wurtzite AlN, V_Al-V_N complex, charge -1, spin 1/2, about Cs symmetry, nucleus: Al with 4 N at 1.85 to 1.91 Å, 3.03 Å from the atom with the most spin, mean of 2 alike
functional: DD-PBE0 on HSE06 geometries
remark: the isotropic part lacks core polarization
isotropic component of the aluminum-27 hyperfine interaction: 11.2 MHz
²⁷Al anisotropic hyperfine constant b (A∥ = a + 2b): 0.94 MHz

alpha-Al2O3, C_Al-O_i complex, charge 0, spin 1/2, about C1 symmetry, nucleus: Al with 6 O at 1.81 to 2.08 Å, 1.88 Å from the atom with the most spin
functional: DFT-HSE06
remark: this charge is never the stable one; the isotropic part lacks core polarization
isotropic component of the aluminum-27 hyperfine interaction: -16.9 MHz
²⁷Al anisotropic hyperfine constant b (A∥ = a + 2b): 1.09 MHz